PBEsol gives tetragonal (P42/nmc) ZrO2 with Gd on 12.5% of the cation sites and compensating vacancies on 3.12% of the O sites (clamped to the polar phase's (111) plane at 0% biaxial strain, in its own lowest orientation, one quasi-random Zr28Gd4O62 cell) (remark: not checked against measurements; the tetragonal cell is distorted, and is tetragonal only on average) a mean optical permittivity of 5.40. r2SCAN gives a Ga atom (bonded to 4 O; 3.21 Å from the defect) at an O vacancy holding two H (charge +2; as one H on metal and a hydroxyl; the missing O was bonded to 2 In and 1 Ga; nearest metals Ga at 1.7 Å, In at 2.0 Å, In at 2.3 Å, In at 3.6 Å and Zn at 4.6 Å) in amorphous InGaZnO4 of low density (4.75 g/cm³) (remark: such values missed their lab check; a learned potential made the glass) a quadrupole coupling C_Q of ⁷¹Ga of 9.2 MHz and a field-gradient asymmetry η of 0.81. PBEsol on r2SCAN+rVV10 geometries predicts that the 180° domain wall on (010) in polar orthorhombic (Pca21) Hf0.875Zr0.125O2 (tetragonal distortion pattern reversed across the wall, polar layers aligned, Pbca-like at the wall, single random configuration of 168 sites) (remark: not checked against measurements) has a wall energy of -30 mJ/m² and a mean barrier for the wall to move one step, held flat (with oxygen crossing the cation plane) of 247 mJ/m². PBEsol gives pseudomorphic aluminum on a bare TaC (100) surface (remark: the same calculation in r2SCAN+rVV10 missed its lab check on wetting) an energy per atom to add monolayer 1 from the unstrained bulk metal (negative if it wets) of 0.02 eV, an energy per atom to add monolayer 2 from the unstrained bulk metal of -0.01 eV, an energy per atom to add monolayer 3 from the unstrained bulk metal of 0.23 eV, a change in surface energy from the first monolayer, against the bulk metal of 0.03 J/m² and a binding energy per atom of the first monolayer against free atoms (positive if bound) of 3.79 eV. HSE06 (relaxed in HSE06) gives F interstitial in 3:1:1 (In:Ga:Zn) amorphous In-Ga-Zn oxide (site occupied as fluoride at defect charge -1, F shared by two In cations 2.23 and 2.24 Å away, electron chemical potential at the CBM, ½F2 reference state) (remark: a learned potential made the glass; not checked against measurements; one site in one model) a formation energy (charge -1) of -2.67 eV. r2SCAN+rVV10 gives the reaction HfCl4 → HfCl3* + Cl* at a full inhibitor layer of butylphosphonic acid (bound by BuPO3H2 → PC4H10O3* + ½ H2; 5.4 per nm²), less one molecule per cell, on bare W(110) (1.48 nm² cell) (remark: not checked against measurements; the inhibitors move aside, over an unknown barrier; the reference layer relaxed to a lower form; the top may be a constrained point on the way into the layer) a transition-state energy (relative to the separated reactants) of 0.37 eV and a shift of the transition-state energy by the inhibitor (inhibited less uninhibited surface, each at its best site) of 3.39 eV. rev-vdW-DF2 predicts that Al–F scission in adsorbed Al(N(CH3)2)2F yielding surface-bound Al(N(CH3)2)2 and F fragments on Al/Rh-terminated RhAl(110) (remark: this method puts whole depositions too far uphill) has a reaction energy (each species adsorbed separately) of 0.83 eV. transition-state theory on r2SCAN+rVV10 gives Hf(NO3)4 adsorbed on a full inhibitor layer of acetic acid (bound by AcOH + OH* → C2H3O2* + H2O; 3.4 per nm²) on amorphous SiO2 surface with an OH density of 4.1 nm⁻² (supercell area of 1.45 nm²) (remark: not checked against measurements; one patch of a glass that a learned potential made; the slab has a lower form; with estimated vibrations) a Arrhenius activation energy of molecular desorption (250 °C) of 1.49 eV, a log10 of the prefactor of molecular desorption in s⁻¹ (250 °C) of 20.5, a log10 of the rate constant of molecular desorption in s⁻¹ (150 °C) of 2.8, a log10 of the rate constant of molecular desorption in s⁻¹ (250 °C) of 6.2 and a log10 of the rate constant of molecular desorption in s⁻¹ (350 °C) of 8.5. rev-vdW-DF2 gives cyclo[CH(SiCl3)CHCHCHCH] adsorbed on Si-terminated Mo3Si(110) a zero-point energy change on adsorption of -0.01 eV, a net Bader charge on the adsorbate of -0.71 e, a work function change on adsorption (one adsorbate per 1.35 nm²) of 0.15 eV and a highest harmonic wavenumber of the adsorbate of 3103 cm-1. r2SCAN predicts that a N3≡Ga• dangling bond near the SiO2/Al0.25Ga0.75N polar-face interfaces (0.6 Å into the Al0.25Ga0.75N from interface 1, the metal face, (0001), of Al0.25Ga0.75N against SiO2, total charge 0, reaction: Ga• + H2O → Ga-OH + H) (remark: one path at one site in one model; the released atom ends up bonded, not free; may include a change elsewhere in the stack; the products have a lower arrangement; not checked against measurements) has a reverse barrier of 0.04 eV. PBEsol predicts that the band of the rock of CH3 bonded to Si (mixed with the antisymmetric Si-C stretch of CH3 bonded to Si; the 3rd highest in wavenumber of 3 such; 2 modes per cell) at the reacting site after the step O-H* + SiMe3(NMe2) → O-SiMe3* + HNMe2 on (-111) facet of monoclinic ZrO2 hydroxylated to 4.5 bridging OH sites per nm² (simulation cell of 1.3 nm²) (remark: not checked against measurements; the product may have lower forms; rough, from few k-points) has an infrared intensity (per cell, summed over both in-plane directions) of 3.4 km/mol. scalar-relativistic ωB97M-V predicts that a neutral Na atom interacting with a neutral Sn atom in vacuum (zero of energy at infinitely separated atoms, lowest electronic state obtained) (remark: not checked against measurements; the basis may hold a barely bound electron too tightly) has an interaction energy (0.2 Å apart) of 9927.6 eV. RPBE predicts that S replacing Ni at a (011) twin boundary in NiSi (MnP-type) (solute coverage 1.51 atoms/nm²) (remark: not checked against measurements) has a segregation energy from the same sort of site in bulk NiSi (negative if bound) (most stable site) of -0.25 eV. RPBE + transition-state theory with r2SCAN vibrations predicts that a vanadium monovacancy in hexagonal VSi2 (vanadium silicide) (P6222) (remark: the same calculation in r2SCAN missed its lab check on diffusion in compounds; a lower path may exist; uses lower magnetic states in which it wasn't relaxed) has a log10 of the defect's own diffusion coefficient in cm²/s at 300 °C (along c) of -39.7. scalar-relativistic LDA gives an isolated pair of neutral Ne and Ge atoms (lowest electronic state found, relative to the separate atoms) (remark: not checked against measurements) an interaction energy (0.15 Å apart) of 10666.6 eV, an interaction energy (0.2 Å apart) of 6124.5 eV, an interaction energy (0.25 Å apart) of 3920.0 eV, an interaction energy (0.3 Å apart) of 2577.2 eV, an interaction energy (0.35 Å apart) of 1741.5 eV and an interaction energy (0.4 Å apart) of 1214.1 eV. transition-state theory on optB88-vdW//r2SCAN+rVV10 gives the reaction Ta(NMe2)5 → C10H29N5Ta* + H* (by C-H scission; Ta(NMe2)5 = pentakis(dimethylamido)tantalum) at a full inhibitor layer of butanethiol (bound by BuSH → C4H9S* + ½ H2; 5.7 per nm²) on bare Ru(0001) surface (1.57 nm² supercell, gas pressure 10 Pa) (remark: not checked against measurements; a surface atom is drawn up, over an unknown barrier; from a constrained structure, not a true saddle; the final products' energy is unknown; with estimated vibrations) a log10 of the net rate per site in s⁻¹, ignoring competing reactions (150 °C) of -69.5, a log10 of the net rate per site in s⁻¹, ignoring competing reactions (250 °C) of -57.4 and a log10 of the net rate per site in s⁻¹, ignoring competing reactions (350 °C) of -49.2. PBE0-D3(BJ)/SMD//B3LYP-D4 predicts that hydrolysis of the Si–N bond in the silicon nitride cluster model Si(OH)3-NH2 by water in aqueous solution (1 further explicit water, in pure water, associative path) (remark: this method missed its lab check; the change with temperature is unreliable; ωB97M-V's Si-N barriers are far below those from measured etch rates) has a log10 of the Eyring rate per bond in s⁻¹ (80 °C, in pure water) of 2.7 and a log10 of the Eyring rate per bond in s⁻¹ (160 °C, in pure water) of 3.0. harmonic transition-state theory on optB88-vdW//rev-vdW-DF2 predicts that SiBrCl3_ads → SiBrCl2_ads + Cl_ads on silicon-terminated TiSi2(111) with the C54 structure (remark: the same calculation in rev-vdW-DF2 missed its lab check on barriers) has a log10 of the forward rate constant in s⁻¹ (200 °C) of 6.0, a log10 of the forward rate constant in s⁻¹ (300 °C) of 7.1, a log10 of the forward rate constant in s⁻¹ (400 °C) of 7.9, a log10 of the backward rate constant in s⁻¹ (300 °C, per site at unit coverages) of 0.7 and a log10 of the reaction probability per collision from the gas (300 °C) of -5.2. r2SCAN predicts that a substitutional niobium impurity at the hafnium site in zircon-type HfSiO4 (remark: the spin is unsure) has a unpaired electrons (charge +1) of 0.0, a unpaired electrons (charge 0) of 1, a unpaired electrons (charge -1) of 2, a local moment on the Nb atom (charge 0, in its PAW sphere) of 0.80 μB and a local moment on the Nb atom (charge -1, in its PAW sphere) of 1.56 μB. ωB97M-V//ωB97X-D3(BJ) gives gaseous BCl2(OSiMe3) (name: dichloro(trimethylsiloxy)borane) (remark: the ion is at best metastable) a B 2p share of the extra electron's orbital in the relaxed anion of 44 %, a B 2s share of the extra electron's orbital in the relaxed anion of 19 %, a Cl 3p share of the extra electron's orbital in the relaxed anion of 18 %, a O 2p share of the extra electron's orbital in the relaxed anion of 4 %, a share of the extra electron's orbital in the relaxed anion that lies outside the free atoms' occupied shells of 8 % and a root-mean-square radius of the extra electron's orbital in the relaxed anion of 1.9 Å. scalar-relativistic r2SCAN gives a neutral Xe atom interacting with a neutral Re atom in vacuum (different orbitals for different spins, lowest state found) an expectation value of S² (0.4 Å apart) of 0.76, an expectation value of S² (0.45 Å apart) of 0.75, an expectation value of S² (0.5 Å apart) of 0.75, an expectation value of S² (0.6 Å apart) of 0.76, an expectation value of S² (0.7 Å apart) of 3.76 and an expectation value of S² (0.8 Å apart) of 0.76. r2SCAN on r2SCAN+rVV10 geometries gives an N atom (bonded to 2 C and Zr, and to Al of the surface; one of 2 alike) of intact adsorbed ZrCp(NMe2)3 on clean α-Al2O3(0001) (adsorbed at an areal density of 0.73/nm²) (remark: partly dissociated, with a bond stretched by over 18%; at best metastable, as a reacted form is lower) a Bader charge of N (ground state) of -1.43 e, a Bader charge of N (with the core hole, counting its charge) of -1.29 e and an adsorbate's gain of Bader electrons with the core hole (which overstates the charge transfer) of 0.16. HSE06 on r2SCAN geometries gives an In atom (neighbours O at 2.09, 2.11, 2.16, 2.17 and 2.58 Å; nearest metal In at 2.90 Å; 3.7 Å from the defect) at an O vacancy holding one H (charge 0; as H on metal; the missing O was bonded to 2 In and 2 Ga; nearest metals Ga at 2.0 Å, In at 2.3 Å, Ga at 2.4 Å, In at 2.4 Å and Ga at 3.4 Å) in amorphous indium-gallium oxide (3:1 In:Ga) (remark: not checked against measurements; a learned potential made the glass; it may ionize in a larger cell; this method's Ga and In couplings were 30 to 70% too small in two measured radicals; the isotropic part lacks core polarization; this form is never the stable one in HSE06) an isotropic ¹¹⁵In hyperfine coupling of 1378 MHz, a principal ¹¹⁵In hyperfine value (smallest in size) of 1320 MHz, a principal ¹¹⁵In hyperfine value (middle in size) of 1323 MHz and a principal ¹¹⁵In hyperfine value (largest in size) of 1491 MHz. TASK on r2SCAN geometries predicts that ZnO (hexagonal, P63mc) with 2.78% B occupancy on the Zn site (1.2×10²¹ cm⁻³) (periodic charge-neutral doping, pristine r2SCAN lattice constants, SOC not included) (remark: not checked against measurements) has a band velocity relative to the undoped band's (corrected for the array's band folding, at the Fermi surface) of 0.98, a spectral weight kept by the unfolded band (at the Fermi surface) of 94 %, a share of the band on B (at the Fermi surface) of 0.6 % and a share of the band on the replaced atom before doping (at the Fermi surface) of 1.2 %. r2SCAN gives an O atom (bonded to 3 In and 1 Zn; 2.78 Å from the defect) at interstitial H (charge -1; as a hydroxyl; nearest metals In at 2.5 Å, In at 2.6 Å, In at 2.6 Å, Ga at 2.9 Å and In at 3.0 Å) in amorphous In-Ga-Zn-O (In:Ga:Zn = 1:2:1) (remark: not checked against measurements; a learned potential made the glass; it may ionize in a larger cell; metals trap two of the electrons, and in HSE06 such forms are almost never as stable as charge +1; includes a lasting rearrangement of the glass; without the cell's charged background, about 0.2 eV higher per unit of positive charge; with the core hole its sign may differ) an initial-state O 1s binding-energy shift (relative to its element's mean in the defect-free film) of -0.21 eV and an initial-state O 1s binding-energy shift (relative to the same atom without the defect) of 0.13 eV. CCSD(T)//ωB97X-D3(BJ) gives the gas-phase dissociative ionization e⁻ + SiMe2(tBu) → SiMe(tBu)⁺ + CH3 + 2 e⁻ (remark: not checked against measurements) a thermochemical threshold energy at 0 K of 10.22 eV. r2SCAN + T-matrix and Boltzmann transport predicts that gold in an interstitial position in zincblende SiC (+1 charge state, 1 × 10²⁰ defects per cm³, excluding phonon scattering by free carriers) (remark: this method missed its lab check on dopants that give free carriers; the defect's scattering is probably a little low) has a lattice thermal conductivity at 200 K of 151 W/(m K), a lattice thermal conductivity at 400 K of 113 W/(m K) and a lattice thermal conductivity at 600 K of 90.0 W/(m K). r2SCAN+rVV10//rev-vdW-DF2 gives Ni(acac)2 adsorbed on Al/Ni-terminated NiAl(110) precovered with 7.3 CH3 per nm² (1.64 nm² cell, acac: acetylacetonate) (remark: the same calculation in rev-vdW-DF2 missed its lab check on clean surfaces) an adsorption energy (negative if bound) of -1.12 eV. r2SCAN + SOC gives CsCl-type CaTl (geometry optimized at the r²SCAN level) a mean Fermi velocity of 9.46 ×10⁵ m/s. HSE06 on r2SCAN geometries predicts that an O atom (bonded to 3 In; to 3 In and 1 Ga without the defect; 1.54 Å from the defect) at interstitial H (charge +1; as a hydroxyl; nearest metals Ga at 2.3 Å, Ga at 2.5 Å, In at 2.7 Å, In at 3.1 Å and In at 3.3 Å) in amorphous In-Ga oxide (In:Ga = 2:1) (remark: such values missed their lab check; a learned potential made the glass; includes a lasting rearrangement of the glass; the sign means little, as η is near 1) has a quadrupole coupling C_Q of ¹⁷O of 2.25 MHz. r2SCAN gives an O vacancy holding one H (charge 0; as H on metal; the missing O was bonded to 3 In and 1 Zn; nearest metals In at 1.8 Å, Zn at 2.1 Å, In at 2.2 Å, In at 2.4 Å and Ga at 3.3 Å) in amorphous In-Ga-Zn-O (In:Ga:Zn = 2:1:1) (remark: not checked against measurements; a learned potential made the glass; it may ionize in a larger cell; this form is never the stable one in HSE06) a standard deviation of the whole ESR pattern from In, Ga and H hyperfine splittings of 257.2 mT, a standard deviation of the whole ESR pattern from In, Ga and H hyperfine splittings (without the nucleus that adds most) of 163.7 mT and a participation ratio of the spin (as a share of a cell of about 170 atoms) of 0.056. harmonic transition-state theory on RPBE//rev-vdW-DF2 gives the reaction HCOOH* → COOH* + H* on Mo(110) precovered with 5.3 Br per nm² (1.12 nm² cell) (remark: the layer rearranges into a higher form than its reference, and a lower one may exist; the barrier may be too high, as the path starts above the reactants' lowest state) a log10 of the backward rate constant in s⁻¹ (300 °C, per site at unit coverages) of 5.2.